monoclinic Mn24SnSi7O32F16 (Cm) | r2SCAN+U | largest atomic moment 4.23 μB | magnetisation 0.00 T | lead of parallel spins over the best other order -23 meV per magnetic atom
orthorhombic Rb16Fe15PdF48 (Fmmm) | r2SCAN+U | largest atomic moment 3.44 μB | magnetisation 0.02 T
orthorhombic Sr8Cu7BeF32 (Immm) | r2SCAN+U (remark: the magnetic order is undecided) | largest atomic moment 0.79 μB | magnetisation 0.02 T | lead of parallel spins over the best other order -1 meV per magnetic atom
FeIr (P-6m2) | DFT-r2SCAN | largest atomic moment 2.97 μB | magnetisation 0.00 T | size of the spin polarisation at Fermi level 0.00 % | lead of parallel spins over the best other order -216 meV per magnetic atom